{"compound": "Y4AlS3", "space_group": "No. 65", "system": "neutral V_Al defect, cell size N_atoms = 32", "method": "LDA", "density of states N(E) averaged over approximately E_F ± 0.4 eV [states/eV per atom]": 0.433}
{"compound": "ScNbAs", "space_group": "No. 69", "method": "r2SCAN", "density of states N(E) averaged over approximately E_F ± 0.4 eV [states/eV per atom]": 0.633}
{"compound": "La3Ni3Au3Sn5Sb", "space_group": "P2", "system": "far pair", "method": "PBEsol", "density of states N(E) averaged over approximately E_F ± 0.4 eV [states/eV per atom]": 0.415}
{"compound": "Hf2Zr3Se7Te3", "space_group": "No. 1", "system": "Sb_Se defect (site 4 of 7), 1-in-14 replacement", "method": "GAM", "density of states N(E) averaged over approximately E_F ± 0.4 eV [states/eV per atom]": 0.255}
{"compound": "Nb2W5C7", "space_group": "No. 187", "system": "B_C defect (site 2 of 4), 4.76% B doping", "method": "PBEsol", "density of states N(E) averaged over approximately E_F ± 0.4 eV [states/eV per atom]": 0.398}
{"compound": "SnSi3C2Ge2", "space_group": "No. 42", "system": "neutral V_C defect, cell size N_atoms = 32", "method": "HSE06", "remark": "doubtful: the cells may differ in a second way, such as a distortion that only some of them made, so their differences needn't come from the stated change", "density of states N(E) averaged over approximately E_F ± 0.4 eV [states/eV per atom]": 0.173}
{"compound": "Hf2Zr2Al3", "space_group": "No. 65", "system": "neutral V_Hf defect, cell size N_atoms = 28", "method": "N12", "density of states N(E) averaged over approximately E_F ± 0.4 eV [states/eV per atom]": 0.721}
{"compound": "rock-salt hafnium nitride", "space_group": "No. 225", "system": "Sb_Hf defect, 1-in-27 replacement", "method": "HSE06", "density of states N(E) averaged over approximately E_F ± 0.4 eV [states/eV per atom]": 0.247}